Simulation summary

transition-state theory on r2SCAN+rVV10 run on a-SiO2 with an OH site density of 4.1 sites/nm², reaction [C2H3O2]* + Ru(EtCp)(NC4H4) → EtCp* + [C2H3O2]Ru(NC4H4) (Ru(EtCp)(NC4H4) = (ethylcyclopentadienyl)(pyrrolyl)ruthenium) at a full inhibitor layer of acetic acid (bound by AcOH + OH* → C2H3O2* + H2O; 3.4 per nm²), 1.45 nm² cell, gas at 10 Pa (remark: not checked against measurements; a higher saddle may lie on the way; from a constrained structure, not a true saddle; one patch of a glass that a learned potential made; the by-product is still bonded; the slab has a lower form; with estimated vibrations) finished: log10 of the net rate per site in s⁻¹ at 150 °C, for this reaction in the absence of competing ones = -29.0, log10 of the net rate per site in s⁻¹ at 250 °C, for this reaction in the absence of competing ones = -22.9, log10 of the net rate per site in s⁻¹ at 350 °C, for this reaction in the absence of competing ones = -18.9
r2SCAN meta-GGA run on amorphous In-Ga-Zn oxide (In:Ga:Zn = 1:3:6), In atom (bonded to 6 O at 2.13 to 2.30 Å), defect-free, quenched sample 4 (remark: such values missed their lab check, which had only other elements; a learned potential made the glass) finished: nuclear quadrupole interaction constant C_Q(¹¹⁵In) = 182 MHz, electric-field-gradient (EFG) asymmetry η = 0.89
r2SCAN on r2SCAN+rVV10 geometries run on Ru(0001) slab with an ordered (2×2) overlayer of O adatoms in threefold hcp positions (¼ monolayer), surface Ru atom (bonded to 9 Ru, and to I and Ti of the adsorbate; 1.1 Å below the adsorbate-free surface's top heavy atom; one of 2 alike) beside intact adsorbed TiI4, coverage 0.99 per nm² (remark: partly dissociated, with a bond stretched by over 18%; at best metastable, as a reacted form is lower; a bond of the surface opens) finished: ground-state q_Bader(Ru) = -0.06 e, Ru Bader charge (core-hole state, incl. hole charge) = -0.33 e
r2SCAN meta-GGA run on amorphous mixed oxide of indium, gallium and zinc in the atomic proportions 2:1:1, O atom (bonded to 2 Ga and 1 Zn at 1.85 to 2.06 Å), defect-free, quenched sample 1 (remark: such values missed their lab check; a learned potential made the glass) finished: ¹⁷O quadrupolar coupling constant C_Q = 4.46 MHz, electric-field-gradient (EFG) asymmetry η = 0.36
scalar-relativistic PBE0 run on an isolated pair of neutral Sc and Kr atoms, lowest electronic state found, head-on collision, by centre-of-mass energy (remark: not checked against measurements) finished: minimum internuclear distance at a collision energy of 1000 eV = 0.549 Å, minimum internuclear distance at a collision energy of 3000 eV = 0.3801 Å
r2SCAN on HSE06 geometries run on monoclinic HfO2 in P2_1/c, Ti substituting for Hf, charge +1, spin 1/2, about C1 symmetry, nucleus: O with 1 Ti at 2.07 Å and 2 Hf at 2.23 to 2.27 Å, with the most spin finished: ¹⁷O CQ = -11.2 MHz, Voronoi atomic spin population ρ = 0.695 electrons
r2SCAN meta-GGA run on diamond cubic Si in Fd-3m, pair made of a lattice vacancy and Cl in an interstitial position, net spin 0 μB at charge +1 and 1 μB at charge 0 (remark: may be a broken-symmetry spin state; other motions may carry the capture; such barriers missed their lab check, and real ones can be far lower) finished: Marcus barrier height for electron trapping at the defect with charge +1 = 0.11 eV
PBEsol on r2SCAN geometries run on GaP in F-43m, (111) coherent twin boundary, a rotation twin finished: potential energy offset for electrons across the fault, cation-face side minus anion-face side = -0.007 eV
optB86b-vdW on r2SCAN geometries run on WC in P-6m2, silicon impurity atoms dissolved, rich limits set by the pure elements or spontaneous vacancies, ignoring other compounds (remark: not checked against measurements) finished: W-rich equilibrium activation enthalpy of interstitial diffusion, with its most stable site as the zero of energy = 5.19 eV, C-rich equilibrium activation enthalpy of interstitial diffusion, with its most stable site as the zero of energy = 4.70 eV
harmonic transition-state theory on rev-vdW-DF2 run on TiF* dissociation to Ti* and F* on γ-TiAl(110) with Al termination (remark: this method missed its lab check on barriers) finished: log10(k1/s⁻¹), forward step, T = 200 °C = 1.3, log10(k1/s⁻¹), forward step, T = 300 °C = 3.2, log10(k1/s⁻¹), forward step, T = 400 °C = 4.5, log₁₀(k_−1/s⁻¹), reverse step, per site with θ = 1 for each reacting adsorbate, T = 300 °C = 10.5
optB88-vdW//rev-vdW-DF2 run on elementary step CCC(ads) → C2(ads) + C(ads) on tetragonal WSi2(112) with Si termination (remark: not checked against measurements; the surface itself rearranges) finished: ΔE_rxn (species adsorbed separately) = 0.91 eV
HSE06 on r2SCAN geometries run on amorphous mixed oxide of indium, gallium and zinc in the atomic proportions 3:1:2, In atom (with a share of the trapped electrons; neighbours O at 2.11, 2.15, 2.16, 2.28 and 2.41 Å; nearest metal In at 2.98 Å; 2.26 Å from the defect) at an O vacancy holding one H (charge -1; as H on metal; the missing O was bonded to 4 In; nearest metals In at 1.9 Å, In at 2.0 Å, In at 2.3 Å, In at 2.3 Å and Ga at 3.5 Å) (remark: such values missed their lab check, which had only other elements; a learned potential made the glass; metals trap two of the electrons, and in HSE06 such forms are almost never as stable as charge +1) finished: nuclear quadrupole interaction constant C_Q(¹¹⁵In) = 275 MHz, electric-field-gradient (EFG) asymmetry η = 0.28
HISS run on F_O in low-density a-InGaZnO4 (4.75 g/cm³), at an O site originally bonded to Ga at 1.88 Å, In at 2.10 Å, In at 2.22 Å, Zn at 2.47 Å (remark: a learned potential made the glass; not checked against measurements; one site in one model; may include the glass's own relaxation) finished: transition level ε(+1/−1) measured down from the CBM = -0.14 eV
rev-vdW-DF2 run on isolated Au adatom on the clean, Ti-terminated TiN(111) surface (remark: the same calculation in r2SCAN+rVV10 missed its lab check on metal adatoms; the program warned about an electronic state) finished: E_ads (vs. isolated atom, negative = bound) = -4.325 eV
r2SCAN meta-GGA run on Rh2B in Pnma, axes b < a < c finished: unit cell dimension a = 5.285 Å, unit-cell parameter b = 3.817 Å, cell length c = 6.824 Å
PBEsol on r2SCAN+rVV10 geometries run on B-for-Ga substitution at the (10-10) 180° domain wall of wurtzite-structure GaN, the zigzag inversion boundary IDB*, charge 0, one defect per 99 Å² of wall, wall moving held flat (remark: not checked against measurements) finished: Ea for the wall step through the defect, easier direction = 3.085 eV, activation energy of the single wall step that crosses the defect, taken in the harder direction = 3.095 eV, overall energy barrier for the domain wall to pass the defect, easier direction = 3.476 eV, Ea for domain-wall motion past the defect (overall, hard direction) = 3.476 eV, clean-wall barrier for an equal wall area = 3.305 eV
ωB97M-V//ωB97X-D3(BJ) run on the gas-phase ligand exchange ZrF4 + SiH3N(CH3)2 → Zr(N(CH3)2)F3 + SiH3F (remark: not checked against measurements) finished: ΔHr(T = 298 K) = 24.3 kJ mol⁻¹, Gibbs free energy change for the reaction at 100 °C and 1 bar = 22.3 kJ mol⁻¹, Gibbs free energy change for the reaction at 200 °C and 1 bar = 22.5 kJ mol⁻¹, Gibbs free energy change for the reaction at 300 °C and 1 bar = 22.7 kJ mol⁻¹, Gibbs free energy change for the reaction at 400 °C and 1 bar = 23.1 kJ mol⁻¹
B2GP-PLYP-D3(BJ)//ωB97X-D3(BJ) run on gaseous ZrF4(NMe3), name: tetrafluoro(trimethylamine)zirconium (remark: not checked against measurements; the ion is at best metastable; a dipole-bound anion wouldn't show in this basis) finished: electron affinity E(optimized neutral) − E(optimized anion) = -0.24 eV
DD-r2SCAN run on beta-Si3N4 in P6_3/m, pair made of B substituting for Si and H in an interstitial position, in its lowest form at each charge (remark: not checked against measurements) finished: minimum principal component of the elastic dipole tensor for q = 0 (positive = expansive) = -10.8 eV, middle principal value of the elastic dipole tensor Pij at q = 0 (positive = expands the crystal) = -3.4 eV, largest principal value of the elastic dipole tensor in charge state 0 (positive for lattice expansion) = 6.4 eV
RPBE on rescaled r2SCAN geometries run on CoSi in P2_13, suspended 0.81 nm diameter [110]-oriented nanowire, 30 atoms per repeat, as Co15Si15 finished: electronic density of states at the Fermi energy, N(EF) = 0.624 states/(eV atom)
PBE0-D3(BJ) run on gas-phase reaction Al(iPr-fmd)3 → Al(iPr-fmd)2 + iPr-fmd, iPr-fmd: N,N'-diisopropylformamidinato (remark: not checked against measurements) finished: bond dissociation enthalpy (BDE) at 298 K = 454.8 kJ mol⁻¹, reaction entropy at 298 K and 1 bar = 260 J/(mol K)
HSE06 hybrid DFT run on zinc-blende GaAs in F-43m, vacancy of As next to interstitial H, in its lowest form at each charge (remark: it may have changed its form) finished: E_f(ε) − E_f(0) for charge state q = 0, biaxial strain ε = -2% in the (001) plane, most favorable orientation = -473 meV
ωB97M-V//ωB97X-D3(BJ) run on gaseous CoCl2(NCMe)⁺, quintet, cation of: (acetonitrile)dichlorocobalt (remark: the triplet is spin-contaminated, so the true gap may differ much) finished: electronic energy of the S = 1 state relative to the S = 2 state = 0.36 eV
rev-vdW-DF2 run on dissociation of adsorbed BO into adsorbed B and O on Mo(321) finished: d(B–O) at the transition state for the bond being cleaved = 2.10 Å, absolute value of the transition-state imaginary frequency, frozen slab = 330 cm^-1, net Bader charge of the adsorbate at the transition state = -1.46 e, zero-point energy correction to the forward activation energy = -0.03 eV
DFT (PBEsol) run on single W adatom at a close-packed step on the Ag(100) surface (remark: the same calculation in r2SCAN+rVV10 missed its lab check on barriers; the adatom is metastable, as it's lower once it enters or rearranges the surface) finished: Ea for hopping on the upper terrace = 0.402 eV, activation energy for adatom hopping along the foot of the step = 0.518 eV, Ea for step descent by hopping (initial state at the upper step edge) = 1.116 eV, additional step-edge barrier for hopping down, taken as descent saddle energy minus terrace saddle energy = 0.788 eV, downhill exchange barrier at the step, from the upper edge = 0.298 eV, Ehrlich–Schwoebel barrier for exchange (step-descent saddle energy minus terrace saddle energy) = -0.030 eV
r2SCAN+rVV10 run on monoclinic (P21/c) Hf0.5Zr0.5O2 with Sc on 6.25% of the cation sites and compensating vacancies on 1.56% of the O sites, clamped to the polar phase's (001) plane at -3% biaxial strain, in its own lowest orientation, one quasi-random Hf15Zr15Sc2O63 cell (remark: not checked against measurements) finished: average clamped static dielectric constant = 17.1, static εzz at fixed strain, z along the film normal, the long axis along z and the twofold axis normal to z = 15.1, orientationally averaged ε∞ = 4.73, smallest eigenvalue of the static εr tensor at zero strain change = 14.8, intermediate principal static dielectric constant (strain-clamped) = 17.9, largest principal static dielectric constant at fixed strain = 18.7
ωB97X-D3(BJ) run on gaseous GaBrI⁻, singlet, anion of: bromoiodogallium finished: zero-point energy correction = 0.027 eV
HSE06 on r2SCAN geometries run on amorphous mixed oxide of indium, gallium and zinc in the atomic proportions 1:1:2, O atom (bonded to 1 Ga and 2 Zn; 3.20 Å from the defect) at an O vacancy (charge 0; the missing O was bonded to 1 In, 1 Ga and 2 Zn; nearest metals Ga at 1.7 Å, Zn at 1.7 Å, In at 1.8 Å, Zn at 2.3 Å and In at 3.4 Å) (remark: such values missed their lab check; a learned potential made the glass) finished: ¹⁷O quadrupolar coupling constant C_Q = 4.45 MHz
rev-vdW-DF2 run on transformation of surface-bound MoO2(NH) into surface-bound MoO(OH)N on the Mo/N-terminated (001) facet of β-phase Mo2N finished: d(N–H) at the transition state for the bond being cleaved = 1.33 Å, transition-state H–O distance for the bond being formed = 1.32 Å, absolute value of the transition-state imaginary frequency, frozen slab = 1693 cm^-1, net Bader charge of the adsorbate at the transition state = -1.35 e, zero-point energy correction to the forward activation energy = -0.12 eV
RPBE-D3//r2SCAN+rVV10 run on benzaldehyde adsorbed on hydroxylated anatase TiO2(001), with 4.7 terminal OH per nm², coverage 0.78 per nm², intact (remark: not checked against measurements; the real surface's reconstruction is left out) finished: adsorption energy, defined as E(adsorbate/surface) − E(surface) − E(free adsorbate) = -0.92 eV
HSE06 (partly with r2SCAN force constants) + T-matrix and Boltzmann transport run on MgO in Fm-3m, Cu substituting for Mg, charge -1, no free-carrier scattering, 1e20 defects/cm³ (remark: the same calculation in r2SCAN missed its lab check on dopants that give free carriers) finished: average phonon-defect scattering rate at 2 THz due to the mass difference only = 0.29 ns⁻¹, average phonon-defect scattering rate at 3 THz due to the mass difference only = 2.1 ns⁻¹, average phonon-defect scattering rate at 4 THz due to the mass difference only = 12 ns⁻¹, average phonon-defect scattering rate at 6 THz due to the mass difference only = 170 ns⁻¹, average phonon-defect scattering rate at 8 THz due to the mass difference only = 37 ns⁻¹, average phonon-defect scattering rate at 12 THz due to the mass difference only = 18 ns⁻¹
r2SCAN+rVV10 run on Mg/Si co-substituted wurtzite GaN with cation-site fractions of 16.7% Mg and 16.7% Si, (0001) film at -2% biaxial strain, one quasi-random Ga32Mg8Si8N48 cell finished: average Bader charge per Ga atom = 1.67 e, average Bader charge per Mg atom = 1.69 e, average Bader charge per Si atom = 3.15 e, average Bader charge per N atom = -1.92 e